formula  space group  case  method  result
rhombohedral CrGaB2O6  No. 148  zinc-on-boron substitution, 1 in 8  r2SCAN  net spin moment of the cell 11 μB; largest spin moment on one atom 2.835 μB
tetragonal Cu2SiTe4  No. 121  neutral copper vacancy defect, 35-atom cell  r²SCAN+SOC  density of states within about 0.4 eV of the Fermi level 0.623 states/eV per atom
Ta2WSe2Te4  P3m1  neutral Ta-on-Te antisite (site 3 of 4), 36-atom cell, from the pure elements  r²SCAN+rVV10  defect formation energy 2.64 eV
hexagonal perovskite BaNiO3  -  -  HSE06  theoretical widest gap near the Fermi level 3.328 eV; theoretical gap between filled and empty levels 3.328 eV